ordered Ga₁.₅Al₀.₅O₃ (P1̄), (001) surface, terminated by 2 O, with GaAl beneath / r2SCAN / outward relaxation of surface O atoms relative to the slab center: -0.14 Å
Ti4IrAg (P4/mmm), (100) surface, ending in half a plane of Ti2Ag over Ti2Ir / r2SCAN / outward relaxation of surface Ti atoms relative to the slab center: -0.09 Å / outward relaxation of surface Ag atoms relative to the slab center: -0.03 Å
Ir₂Ru (P3̄m1), (101̄0) surface, terminated by half a layer of Ru, with Ir beneath / r2SCAN / outward relaxation of surface Ru atoms relative to the slab center: -0.18 Å
MgCa₂BaSi₂O₈ (P3̄), (0001) surface, terminated by half a layer of BaO₂, with Si beneath / r2SCAN / outward relaxation of surface Ba atoms relative to the slab center: 0.05 Å / outward relaxation of surface O atoms relative to the slab center: -0.07 Å
ε-Bi₂O₃ (Pccn), (110) surface, BiO-terminated, with BiO and 2 O beneath / r2SCAN / outward relaxation of surface O atoms relative to the slab center: -0.01 Å / outward relaxation of surface Bi atoms relative to the slab center: -0.04 Å
Hf₆C₅O (C2/m), (101̄) surface, Hf₆C₅O-terminated, with Hf₆C₅O beneath / r2SCAN / outward relaxation of surface C atoms relative to the slab center: -0.01 Å / outward relaxation of surface O atoms relative to the slab center: -0.04 Å
CdCo₃N (Pm3̄m), (111) surface, terminated by half a layer of N, with Co₃Cd beneath / r2SCAN / outward relaxation of surface N atoms relative to the slab center: -0.21 Å
Pt₂PdY (P4/mmm), (001) surface, terminated by half a layer of Pt, with YPd beneath / r2SCAN / outward relaxation of surface Pt atoms relative to the slab center: -0.24 Å
CoLaC₂ (Cc), (010) surface, C-terminated, with LaCoC beneath / r2SCAN / outward relaxation of surface C atoms relative to the slab center: -0.45 Å
Al₄SrO₇ (Pmn2₁), (100) surface, terminated by half a layer of SrO, with Al beneath / r2SCAN / outward relaxation of surface Sr atoms relative to the slab center: -0.25 Å / outward relaxation of surface O atoms relative to the slab center: 0.15 Å
C4H6Mn2O6 (P21/c), (010) surface, ending in O (out of H2O) over 2 H (out of H2O), O, C, Mn, C, HO, HO, C, Mn, C, O, H2O, H2O and O / r2SCAN+U+rVV10 / outward relaxation of surface O atoms relative to the slab center: -0.81 Å
CaMg2As2 (P-3m1), (0001) surface, ending in Mg over As / r2SCAN / outward relaxation of surface Mg atoms relative to the slab center: -0.16 Å
β-FeB, (001) surface, FeB-terminated, with FeB beneath / r2SCAN / outward relaxation of surface Fe atoms relative to the slab center: -0.07 Å / outward relaxation of surface B atoms relative to the slab center: -0.14 Å
Tl₃Gd (Pm3̄m), (111) surface, Tl3Gd-terminated, with Tl3Gd beneath / r2SCAN / outward relaxation of surface Tl atoms relative to the slab center: 0.20 Å / outward relaxation of surface Gd atoms relative to the slab center: -0.14 Å
monoclinic BaIrO3 (C2/m), (100) surface, ending in Ba over O / r2SCAN / outward relaxation of surface Ba atoms relative to the slab center: -0.32 Å
Cu₂Ba₄O₇ (P2₁/c), (100) surface, Ba₂O₂-terminated, with Cu₂O₃ beneath / r2SCAN / outward relaxation of surface Ba atoms relative to the slab center: 0.00 Å / outward relaxation of surface O atoms relative to the slab center: -0.01 Å
Hf₂CN₄ (P3̄m1), (0001) surface, N-terminated, with Hf beneath / r2SCAN / outward relaxation of surface N atoms relative to the slab center: 0.10 Å
ZnBaAsF (P4/nmm), (101) surface, Ba-terminated, with ZnF beneath / r2SCAN / outward relaxation of surface Ba atoms relative to the slab center: -0.14 Å
GaBiSr₂O₆ (I4/m), (101) surface, terminated by half a layer of Ga, with O beneath / r2SCAN / outward relaxation of surface Ga atoms relative to the slab center: -0.68 Å
CrBaN₃ (P2₁/m), (101̄) surface, N-terminated, with Ba beneath / r2SCAN / outward relaxation of surface N atoms relative to the slab center: -0.49 Å
Zr₄Sc₅N₁₀ (C2/m), (001) surface, terminated by half a layer of N, with ZrN beneath / r2SCAN / outward relaxation of surface N atoms relative to the slab center: -0.18 Å
ScInW2O8 (P-3m1), (0001) surface, ending in half a plane of In over O / r2SCAN+U / outward relaxation of surface In atoms relative to the slab center: -0.28 Å
FeHP2O7 (P21/c), (001) surface, ending in H over Fe / r2SCAN+U / outward relaxation of surface H atoms relative to the slab center: -0.50 Å
rhombohedral YOCl, (0001) surface, Cl-terminated, with Y beneath / r2SCAN+rVV10 / outward relaxation of surface Cl atoms relative to the slab center: 0.01 Å